1. rearranged form of amorphous Si3N4 with NH2 and NH, then modified (added HCl: 5.2 per nm²), recoil ejection of NH4 from the surface, kick along the outward normal to the group NH4 as a whole, which has no covalent bonds to the surface and whose N lies 1.01 Å below the highest atom, 1.16 nm² cell at 0 K, one trajectory after a recoil of 5.975 eV: r2SCAN molecular dynamics (remark: a learned potential made the glass) perpendicular kinetic energy E⊥ of NH4 at 6.73 fs 5.81 eV, perpendicular kinetic energy E⊥ of NH4 at 13.57 fs 5.36 eV, perpendicular kinetic energy E⊥ of NH4 at 20.3 fs 4.82 eV, perpendicular kinetic energy E⊥ of NH4 at 26.74 fs 4.33 eV, perpendicular kinetic energy E⊥ of NH4 at 34.7 fs 3.79 eV, perpendicular kinetic energy E⊥ of NH4 at 42.68 fs 3.34 eV